formula; space group; system; functional; remark; result
cubic Ni1 Si2; Fm-3m, No. 225; random substitution of silicon by nickel, 2.9 per 100 lattice sites, or 4% of the Si sites; PBEsol; -; "RMS atomic displacement from lattice sites 0.10 Å; largest principal strain against the perfect crystal at equal volume (in any cell, uncertain by up to 2 points) 0.5 %"
(110) silicon with HfO2 over an interlayer of SiO2; -; "Si atom (bonded to 4 O at 1.60 to 1.63 Å; 1.4 Å into the amorphous SiO2 from the Si/SiO2 interface at the channel's upper face) in a stack"; PBEsol ΔSCF on HSE06 geometries; "atoms' shifts narrowly missed their lab check; one small model of the interface; the frozen core made Si's shifts 12% too large in test molecules; includes this model's interface dipole"; "Si 2p binding energy shift relative to the average inside the Si layer 2.74 eV; initial-state Si 2p CLS (vs. Si interior average) 1.05 eV; Si 2p final-state shift vs. the mean BE inside the Si layer 1.69 eV"
the asymmetric 35.4° grain boundary (1 -4 1)/(-11 -4 5) (Σ27) in fcc Au; -; -; PBEsol + Landauer transport; "the same calculation in r2SCAN missed its lab check; a form of nearly equal energy has another resistance"; "specific resistance (resistance × area) 0.238 fΩ m²; mean electron reflection probability for incidence from the (1 -4 1) grain 17.4 %; mean electron reflection probability for incidence from the (-11 -4 5) grain 17.1 %; Landauer conductance divided by cross-sectional area 0.7252 ×10¹⁵ S/m²"
amorphous InGaZnO4 (a-InGaZnO4); -; "O atom (neighbours Ga at 1.88 Å (which has 4 O), Zn at 1.94 Å (4 O), In at 2.09 Å (4 O), Zn at 2.44 Å (5 O); 3.27 Å from the defect) at interstitial H (charge -1; as H on metal; nearest metals In at 1.8 Å, In at 2.0 Å, Ga at 2.7 Å, Zn at 2.7 Å and Zn at 3.0 Å)"; r²SCAN ΔSCF; "not checked against measurements; a learned potential made the glass; usually not the lowest form at this charge; includes a lasting rearrangement of the glass; without the cell's charged background, about 0.2 eV higher per unit of positive charge"; O 1s chemical shift in binding energy, referenced to the average of all O sites in the defect-free film 0.21 eV
H2O on the diamond (100) (2×1) reconstructed surface with each dimer atom capped by one H; -; coverage 0.99 per nm², intact; ωB97M-V//r²SCAN+rVV10; not checked against measurements; adsorption energy (negative if bound) -0.14 eV
(32-52) twin boundary in WC-type WC; -; -; LAK + Landauer transport; the same calculation in r2SCAN missed its lab check on pure metals' clean boundaries; "specific resistance (resistance × area) 5.41 fΩ m²; average reflection probability R 52.8 %; Landauer conductance divided by cross-sectional area 0.09761 ×10¹⁵ S/m²"
cubic Al1 Ni1; Pm-3m, No. 221; diffusion of interstitial P, at the highest saddle for diffusion in three dimensions, P next to 6 Ni and 3 Al, host Al displaced off the lattice sites; r2SCAN; rough, from a coarse k-mesh; V_rel 22.5 Å³
reaction SiH2(PH3)(g) + e⁻ → SiH(PH3)⁻(g) + H(g); -; -; PBE0-D3(BJ)//ωB97X-D3(BJ); not checked against measurements; minimum energy thermochemically required for the reaction at 0 K 2.40 eV
gallium zinc oxide (amorphous, 2 Ga per 1 Zn); -; "O atom (bonded to 2 Ga and 2 Zn; 2.58 Å from the defect) at an O vacancy holding one H (charge -1; as H on metal; the missing O was bonded to 3 Ga; nearest metals Ga at 1.8 Å, Ga at 2.4 Å, Ga at 2.5 Å, Ga at 2.6 Å and Zn at 3.0 Å)"; r2SCAN; "not checked against measurements; a learned potential made the glass; metals trap two of the electrons, and in HSE06 such forms are almost never as stable as charge +1; without the cell's charged background, about 0.2 eV higher per unit of positive charge; with the core hole its sign may differ"; "O 1s binding energy shift without final-state effects, relative to the O average in the defect-free film -0.46 eV; defect-induced initial-state shift in the O 1s binding energy of the same atom -0.04 eV"
gas-phase dissociation Rh(dmae)2⁺ → Rh(dmae) + dmae⁺ (rearranged); -; dmae: 2-dimethylaminoethoxo; ωB97M-V//ωB97X-D3(BJ); "not checked against measurements; a ground state's spin is unsure; spin-contaminated"; ΔE_diss(0 K) 3.16 eV
SF4 adsorbed on bare NiSi(010), in the setting Pnma, whose b is the shortest axis; -; coverage 0.89 per nm², intact; rev-vdW-DF2; "the thin slab distorts; the surface is metastable, as it has a lower form; at best metastable, as a reacted form is lower in r2SCAN+rVV10"; d_min(F_ads-Ni_surf) 2.05 Å
OH-terminated α-cristobalite SiO2(101), 4.9 single SiOH/nm²; -; reaction O-H* + MgCp2 → O-Mg(C5H5)* + CpH (first ligand exchange), 1.63 nm² cell; r²SCAN+rVV10; -; d(Mg-O) of the new bond, product 1.91 Å